* melilite-type Y2Be2SiO7: DFT (r2SCAN) total (electronic + ionic) dielectric constant 10.7